First-principles data

Compound, System, Functional, Remark, C_Q(¹⁷O) [MHz], Quadrupolar asymmetry
amorphous InGaZnO4 cooled from the melt at 270 K/ps, "O atom (bonded to 1 In and 2 Ga; 2.92 Å from the defect) at interstitial H (charge -1; as H on metal; nearest metals Ga at 1.7 Å, In at 2.3 Å, Ga at 2.5 Å, Ga at 2.6 Å and Zn at 3.1 Å)", r²SCAN, such values missed their lab check; a learned potential made the glass; usually not the lowest form at this charge, 3.37, 0.84